{"compound": "HfTaSi2", "space_group": "R-3m", "method": "DFT (PBEsol)", "energy of formation [eV per atom]": -0.36}
{"compound": "tetragonal CrB", "method": "r2SCAN meta-GGA", "energy of formation [eV per atom]": -0.40, "lab value": "CrB (Cmcm): formation enthalpy -75.3 kJ/mol (298.15 K)"}
{"compound": "Ga6TeS2Se3", "space_group": "P321", "method": "PBE+D3(BJ)", "energy of formation [eV per atom]": -0.57}
{"compound": "hexagonal WSi2", "space_group": "P6_222", "method": "DFT-LDA", "remark": "doubtful: it includes the strain energy of another functional's geometry", "energy of formation [eV per atom]": -0.36, "lab value": "WSi2 (C11 tetragonal, I4/mmm): formation enthalpy -22 kcal/mol"}
{"compound": "CuSnO2", "space_group": "P4mm", "system": "sheet, 1 ML", "method": "SevenNet-l3i5 (machine-learned potential)", "remark": "doubtful: it includes the strain energy of another functional's geometry", "energy of formation [eV per atom]": -0.83}
{"compound": "TiVW2O10", "space_group": "Pmm2", "method": "DFT (PBE)", "energy of formation [eV per atom]": -2.25}
{"compound": "Rb2AgInBr6", "space_group": "Fm-3m", "method": "revPBE+D3(BJ)", "energy of formation [eV per atom]": -1.38}
{"compound": "Zr5C2N3", "space_group": "C2/m", "method": "PET-MAD-S 1.6 (machine-learned potential)", "energy of formation [eV per atom]": -1.67}
{"compound": "In2GaAsSb2", "space_group": "Imm2", "method": "PBE+D3", "remark": "doubtful: it includes the strain energy of another functional's geometry", "energy of formation [eV per atom]": -0.16}
{"compound": "TiS2", "space_group": "P-3m1", "system": "sheet, 1 ML", "method": "MACE-MPA-0 (machine-learned potential)", "remark": "doubtful: it includes the strain energy of another functional's geometry", "energy of formation [eV per atom]": -1.28}
{"compound": "TiSnSe4", "space_group": "P2_1/m", "method": "PBE+D3(BJ)", "energy of formation [eV per atom]": -0.71}
{"compound": "RbAlO2", "space_group": "Pna21", "method": "r2SCAN meta-GGA", "remark": "doubtful: it includes the strain energy of another functional's geometry", "energy of formation [eV per atom]": -2.83}